crystal  symmetry  method  bulk modulus [GPa]
ScBa2BiO6  P4/mmm  MACE-MPA-0 (machine-learned potential)  107